| Formula | Space group | Theory | Energy separation between the two highest valence bands [eV] |
|---|---|---|---|
| orthorhombic Cu2 Hf1 Rb2 Te4 | C222 | r2SCAN+rVV10 | 0.46 |
| trigonal Ac1 K3 O6 Sb2 | P-3m1 | r²SCAN | 0.31 |